First-principles data

compound & case & theory & remark & ⁶⁷Zn quadrupolar coupling constant C_Q [MHz] \\
\hline
InGaZnO$_{4}$ in the amorphous phase & Zn atom (bonded to 4 O; 3.15 Å from the defect) at an O vacancy (charge 0; the missing O was bonded to 1 In, 1 Ga and 1 Zn; nearest metals Ga at 1.7 Å, Zn at 1.8 Å, In at 2.4 Å, Zn at 3.2 Å and In at 3.4 Å) & HSE06 on r²SCAN geometries & such values missed their lab check; a learned potential made the glass & 23.8 \\